Simulation summary

compound & symmetry & case & method & remark & result \\
\hline
otherwise bare β2(2×4)-reconstructed GaAs(001) surface & - & reaction PH2* + H* → PH* + H2(g) (elimination from an adsorbed fragment; the group's H leaves with the other site's H) at a threefold atom at the trench's edge and the dimer atom that it bears (Ga-PH2 and As-H), 2.55 nm² slab cell & r2SCAN+rVV10 & - & TS distance between the two H atoms that become bonded 0.82 angstrom; transition-state interatomic distance of the P–H bond broken in the reaction 1.99 angstrom; transition-state interatomic distance of the As–H bond broken in the reaction 2.33 angstrom; lower limit of the transition-state imaginary frequency 242 cm-1 \\
beta-Ga2O3 & C2/m & Hf on Ga's site next to Li on Ga's site, in its lowest form at each charge & DD-r2SCAN & not checked against measurements & ΔV_rel (q = +1, E_F = E_V) 10.3 Å³; ΔV_rel (q = +1, E_F = E_C) 17.5 Å³ \\
amorphous In-Ga oxide (In:Ga = 1:2) & - & O atom (bonded to 1 In and 2 Ga; to 1 In and 3 Ga without the defect; 3.33 Å from the defect) at an O vacancy holding one H (charge -1; as H on metal; the missing O was bonded to 2 In and 1 Ga; nearest metals In at 1.6 Å, Ga at 1.8 Å, In at 2.5 Å, Ga at 3.1 Å and Ga at 3.3 Å) & HSE06 on r2SCAN geometries & such values missed their lab check; a learned potential made the glass; metals trap two of the electrons, and in HSE06 such forms are almost never as stable as charge +1 & C_Q(¹⁷O) 3.55 MHz \\
amorphous indium gallium zinc oxide with an atomic ratio of In:Ga:Zn = 2:1:1 & - & O atom (bonded to 1 Ga and 3 Zn; 3.59 Å from the defect) at interstitial H (charge -1; as a hydroxyl; nearest metals Zn at 2.6 Å, Ga at 2.7 Å, In at 2.7 Å, In at 2.7 Å and Zn at 3.1 Å) & DFT (r2SCAN) & not checked against measurements; a learned potential made the glass; it may ionize in a larger cell; metals trap two of the electrons, and in HSE06 such forms are almost never as stable as charge +1; without the cell's charged background, about 0.2 eV higher per unit of positive charge; with the core hole its sign may differ & initial-state O 1s core-level shift (CLS) from the mean O binding energy in the defect-free film 0.14 eV; initial-state O 1s core-level binding energy shift relative to the same atom in the defect-free structure -0.05 eV \\
MgSe8Zn7 & F-43m & Zn-site Sb (Sb_Zn), ordered alloy, 4b site with 4 Se nearest neighbors at an average distance of 2.47 Å, under the growth conditions most favorable for the defect, Δμ_Sb = 0 eV and Δμ_Zn = -1.21 eV relative to the elemental phases & r2SCAN with HSE06 band edges & an unsure finite-size correction; not checked against measurements & formation energy in the +3 charge state with the Fermi level at the valence band maximum -0.03 eV \\
W on Hf's site near the interface of amorphous HfO2 on monolayer WSe2 & - & 3.4 Å into the amorphous HfO2 from interface 1, at a site bonded to 6 O & HSE06+D3(BJ) & one site in one model; one charge is only metastable; this method missed its lab check & Franck–Condon level for the -1 → 0 charge change, measured up from the VBM of monolayer WSe2 0.89 eV; E_rel (q: -1 → 0, after the vertical transition) 1.15 eV; ΔQ (0/-1) 5.4 amu^½ Å \\
wet-chemical oxidation of the Ge–Ge bond in the germanium model Ge(GeH3)2(OH)-GeH3 with aqueous H2SO5 as the oxidant & - & 3 extra explicit H2O, preassociated etchant at 1 mol/L, concerted oxidation & ωB97M-V/SMD//B3LYP-D4 & this method missed its lab check & electronic energy of the entrance-channel complex relative to the separated-reactant asymptote -58.7 kJ mol⁻¹; electronic energy of the post-reaction complex with respect to the separated reactants -436.2 kJ mol⁻¹ \\
interstitial H in amorphous Sn-Zn-O with an Sn/Zn atomic ratio of 2/1 & - & - & HISS & a learned potential made the glass; not checked against measurements & site-to-site spread (SD) of the lowest single-hop O–O proton transfer barrier, q = +1 0.16 eV \\